Calculated properties

r²SCAN run on Ag3Sn5P6 (I-43m), (100) surface finished: surface formation energy = 0.81 J/m²
r²SCAN run on MgMoN2 (P63/mmc), (10-12) surface (remark: may be polar) finished: surface formation energy = 2.98 J/m²
r²SCAN run on WNiBe intermetallic (Imma, no. 74), (1 1 2) surface, non-spin-polarized finished: surface formation energy = 3.27 J/m²
r²SCAN run on (1 0 0)-oriented Ca₁₅ScBO₄₈Se₁₅ surface (P1, no. 1) (remark: may be polar) finished: surface formation energy = 0.43 J/m²
r²SCAN run on Cu11Au7Si2 (P1), (-111) surface finished: surface formation energy = 1.23 J/m²
r²SCAN run on (1 1 0)-oriented Ga₂SrSeS₃ surface (Fddd, no. 70) finished: surface formation energy = 0.49 J/m²
r²SCAN run on CaBe₁₃ intermetallic (Fm3̄c, no. 226), (1 0 0) surface finished: surface formation energy = 1.98 J/m²
r²SCAN run on (0001)-oriented Gd₂KH₂S₂ surface (R3̄m, no. 166) finished: surface formation energy = 0.58 J/m²